Simulation summary

According to hybrid DFT (HSE06), an N vacancy with added F near the interface of Al2SiO5 on GaN(0001) (0.8 Å into the GaN from interface 2, the N face, (000-1), of GaN against Al2SiO5) (remark: one site in one model; includes a wider rearrangement of the stack; its depth differs with its charge; not checked against measurements) has a detachment energy of fluorine as a free atom, with the charge state staying at 0 of 5.57 eV and a binding energy relative to an isolated F atom with the Fermi level at the conduction band minimum of GaN (positive = bound) of 5.30 eV.
According to DFT (r2SCAN), an O vacancy with added F near the interface of amorphous ZrO2 on amorphous Al2O3 (0.6 Å into the amorphous ZrO2 from interface 1) (remark: one site in one model; a lower structure may be missing; not checked against measurements) has a dissociation energy for release of a free F atom, E_F = E_VBM of a-ZrO2 of 3.26 eV and a dissociation energy for release of a free F atom, E_F at midgap of a-ZrO2 of 5.26 eV.
According to HISS, an Si₂=N• dangling bond with added F near the polar-face Si3N4/Al0.25Ga0.75N interface (amorphous Si3N4 on Al0.25Ga0.75N(000-1) (N face), interface no. 2, 4.6 Å from the interface into the Si3N4) (remark: one site in one model; the site was built around H, so may be tight; a lower structure may be missing; a nearby site is lower; a lower state of another sort isn't counted; not checked against measurements) has a detachment energy of fluorine as a free atom, with the charge state staying at 0 of 2.37 eV.
According to hybrid DFT (HSE06), a V_O–F complex near the m-HfO2(001)/a-SiO2 interface (located in the monoclinic-phase HfO2, 1.5 Å off interface #1) (remark: one site in one model; not checked against measurements) has a detachment energy of fluorine as a free atom, with the charge state staying at +1 of 7.27 eV, a detachment energy of fluorine as a free atom, with the charge state staying at 0 of 6.11 eV, a detachment energy of fluorine as a free atom, with the charge state staying at -1 of 6.84 eV and a binding energy (positive if bound) relative to a free F atom (Fermi level at the CBM of monoclinic HfO2) of 6.84 eV.
At the DFT (r2SCAN) level, an ordinary Si–Si bond with additional F in the vicinity of the interface of SiO2 with (001) silicon (model 2) (in the silicon, 1.9 Å away from interface 1) (remark: one site in one model; not checked against measurements) shows a detachment energy of fluorine as a free atom, with the charge state staying at +1 of 6.20 eV, a detachment energy of fluorine as a free atom, with the charge state staying at 0 of 3.94 eV, a F detachment energy to a free atom (electron chemical potential at the Si valence band top, positive if bound) of 4.64 eV and a dissociation energy to release a free F atom with the Fermi level at midgap of Si (positive if bound) of 4.26 eV.
According to HISS, an O vacancy plus F close to the interface between Al2O3 and the (0001) face of GaN (amorphous Al2O3 on GaN(0001) (Ga face), interface no. 1, 4.8 Å from the interface into the Al2O3) (remark: one site in one model; a lower state of another sort isn't counted; a lower structure may be missing; not checked against measurements) has a binding energy of F in the p-type limit (E_F at the GaN VBM, free-atom reference, positive if bound) of 4.55 eV and an energy cost of removing the bound F as a free atom with E_F at mid-gap of GaN of 6.58 eV.
According to hybrid DFT (HSE06), Ga-site W with added F close to the a-HfO2/a-InGaZnO4 interface (2.8 Å into the a-InGaZnO4 from interface 1) (remark: one site in one model; not checked against measurements) has a detachment energy of fluorine as a free atom, with the charge state staying at +1 of 3.71 eV.
According to DFT (r2SCAN), F at an O vacancy near the interface of a Hf0.5Zr0.5O2/SiO2 stack on Si(001) (0.1 Angstrom into the amorphous Hf0.5Zr0.5O2 layer from interface 2, the first SiO2–Hf0.5Zr0.5O2 interface) (remark: one site in one model; not checked against measurements) has a binding energy E_b with respect to a free F atom (E_F at the Si CBM, E_b > 0 if bound) of 5.61 eV.
According to DFT (r2SCAN), an interfacial In dangling bond backed by two P and one O, with F added, in HfO2 on In-terminated InP(001) (site in InP, distance to interface 2 = 1.0 Å, lower (001) face terminated by cations, next to HfO2) (remark: one site in one model; the site was built around H, so may be tight; a lower structure may be missing; the passivant also bonds to other atoms; its depth differs with its charge; not checked against measurements) has a detachment energy of fluorine as a free atom, with the charge state staying at +1 of 2.86 eV.
According to hybrid DFT (HSE06), a V_O–F complex near the o-Hf0.5Zr0.5O2(100)/a-SiO2 interface (offset 3.0 Å from interface no. 1 toward the interior of the orthorhombic Hf0.5Zr0.5O2) (remark: one site in one model; not checked against measurements) has a detachment energy of fluorine as a free atom, with the charge state staying at +1 of 6.80 eV and a binding energy (positive if bound) relative to a free F atom (Fermi level at the CBM of orthorhombic Hf0.5Zr0.5O2) of 4.50 eV.
According to HISS, O-site N with added F close to the a-Al2O3/a-InGaZnO4 interface (0.2 Å into the a-InGaZnO4 from interface 1) (remark: one site in one model; includes a wider rearrangement of the stack; its depth differs with its charge; not checked against measurements) has a detachment energy of fluorine as a free atom, with the charge state staying at +4 of 4.16 eV, a detachment energy of fluorine as a free atom, with the charge state staying at +3 of 4.79 eV and a dissociation energy for release of a free F atom, E_F at midgap of a-InGaZnO4 of 3.79 eV.
According to hybrid DFT (HSE06), an N vacancy plus F close to the interface between Al2O3 and the (0001) face of Al0.25Ga0.75N (d = 1.5 Å into Al0.25Ga0.75N, interface 1: Ga-polar Al0.25Ga0.75N(0001)/Al2O3) (remark: one site in one model; the defect moves or rebonds away from this site; a lower state of another sort isn't counted; not checked against measurements) has a binding energy of F in the p-type limit (E_F at the Al0.25Ga0.75N VBM, free-atom reference, positive if bound) of 2.87 eV.
At the HISS level, defect complex of an oxygen vacancy and an added fluorine atom near the a-Al2O3/a-In3GaZn2O8 heterointerface (6.7 Å into the a-In3GaZn2O8 from interface 2) (remark: one site in one model; the defect moves or rebonds away from this site; a lower structure may be missing; includes a wider rearrangement of the stack; its depth differs with its charge; not checked against measurements) shows a dissociation energy for release of a free F atom, E_F = E_VBM of a-In3GaZn2O8 of 1.41 eV, a dissociation energy for release of a free F atom, E_F at midgap of a-In3GaZn2O8 of 3.00 eV and an energy gain on capture of a free F atom (positive if bound), Fermi level at the a-In3GaZn2O8 conduction band minimum of 4.59 eV.
At the hybrid DFT (HSE06) level, an N dangling bond (back-bonded to two Si atoms) with added F near the Si3N4/Si(001) interface (4.4 Å into the a-Si3N4 from interface 1) (remark: one site in one model; the site was built around H, so may be tight; a lower structure may be missing; not checked against measurements) shows a detachment energy of fluorine as a free atom, with the charge state staying at 0 of 2.25 eV, a F detachment energy to a free atom (electron chemical potential at the Si valence band top, positive if bound) of 2.15 eV, a dissociation energy to release a free F atom with the Fermi level at midgap of Si (positive if bound) of 1.59 eV and a binding energy E_b with respect to a free F atom (E_F at the Si CBM, E_b > 0 if bound) of 1.03 eV.
According to HISS, O-site C with added F close to the a-HfO2/a-In2O3 interface (2.3 Å into the a-In2O3 from interface 1) (remark: one site in one model; includes a wider rearrangement of the stack; a lower state of another sort isn't counted; an unsure charge correction; not checked against measurements) has a dissociation energy for release of a free F atom, E_F = E_VBM of a-In2O3 of 1.28 eV, a dissociation energy for release of a free F atom, E_F at midgap of a-In2O3 of 2.76 eV and an energy gain on capture of a free F atom (positive if bound), Fermi level at the a-In2O3 conduction band minimum of 4.24 eV.
According to DFT (r2SCAN), an As dangling bond (back-bonded to two Ga and one In) with added F near the Al2O3/In0.5Ga0.5As(110) interface (0.6 Å into the In0.5Ga0.5As from interface 1, its upper (110) face against Al2O3) (remark: one site in one model; the defect moves or rebonds away from this site; the site was built around H, so may be tight; a lower structure may be missing; the passivant doesn't stay bonded at the defect; its depth differs with its charge; not checked against measurements) has a detachment energy of fluorine as a free atom, with the charge state staying at -1 of 4.71 eV, a binding energy of F in the p-type limit (E_F at the In0.5Ga0.5As VBM, free-atom reference, positive if bound) of 5.02 eV, an energy cost of removing the bound F as a free atom with E_F at mid-gap of In0.5Ga0.5As of 5.11 eV and a binding energy relative to an isolated F atom with the Fermi level at the conduction band minimum of In0.5Ga0.5As (positive = bound) of 5.21 eV.